First-principles data

Crystal, Space group, Case, experiment, Functional, Remark, Result
MgNb₂Si₂, "P4/mbm, #127", -, -, PBEsol, -, elastic stiffness constant C33 275.4 GPa; elastic stiffness constant C44 132.6 GPa; Poisson's ratio from the Hill-averaged bulk and shear moduli 0.251; aggregate compressional wave velocity VP 7.036 km s⁻¹; polycrystalline shear wave velocity 4.058 km s⁻¹; elastic Debye temperature θD 534.7 K
SnVSe2Te2, P3m1, -, -, rVV10, -, V/N 27.1 Å3/atom
Ca₃AtI₅, "R3, #146", -, -, r2SCAN+D3(BJ), -, electron band mass 0.73 m0
Ga₄As₂BiP, "I4̄, #82", "+1.6% biaxial strain in the (110) plane, other dimensions held", -, HSE06, -, calculated Eg^dir 0.403 eV
galena (PbS), "Fm3̄m, #225", +4.5% shear strain between [110] and [001], -, r2SCAN+rVV10, -, E_strained − E_unstrained 3.322 meV per atom; shearing stress (τ) 0.903 GPa
NaLa₂TaO₆, "R3, #146", -, -, HSE06+BSE, doubtful, binding energy of the first direct exciton 0.988 eV; photon energy of the first optically allowed exciton resonance 5.048 eV; refractive index at λ = 589 nm from the Bethe–Salpeter equation 2.128
Zr3TaNi2, Fmm2, -, -, PBEsol, -, aggregate compressional wave velocity VP 4.656 km s⁻¹; polycrystalline shear wave velocity 2.016 km s⁻¹; elastic Debye temperature θD 264.0 K
Cd2Zn2Se3Te, R3m, -, -, PBEsol, -, incompressibility 54 GPa
Lu₃ScIn₄, "I4/mmm, #139", -, -, WC, -, DOS within ~0.4 eV of EF 0.789 states/eV per atom
pyrite-type NiAs2, Pa-3, -, "NiAs2 (β, rammelsbergite, marcasite type, Pnnm): band gap 0.05 eV (ceramic, approximate thermal gap from 400-500 K data, sintered sample, resistivity versus temperature)", HSE03, -, calculated energy band gap 0.00 eV
Rh₄CuAl₅, "P6̄m2, #187", -, -, r2SCAN+SOC, -, DOS within ~0.2 eV of EF 0.584 states/eV per atom
Mg₅Zn, "P6̄2m, #189", -, -, PET-OMAD-S (machine-learned potential), -, V/N 20.6 Å3/atom
CdAlSbSe, "R3m, #160", -1% biaxial strain in the (0001) plane, -, HSE06, -, lowest q = 0 optical phonon frequency ν_opt (minus sign if imaginary) 45.58 cm⁻¹
Ta3RhPt2, P4/mmm, -, -, PBEsol+DMFT, -, calculated energy band gap 0.00 eV
FeTaCSe₂, "P3m1, #156", -, -, rVV10, -, calculated energy band gap 0.00 eV
InNbO₄, "Pnc2, #30", -1.2% biaxial strain in the (001) plane, -, PBEsol, -, lowest q = 0 optical phonon frequency ν_opt (minus sign if imaginary) 124.0 cm⁻¹; mean high-frequency relative permittivity 5.303; static refractive index n(0) averaged over directions 2.303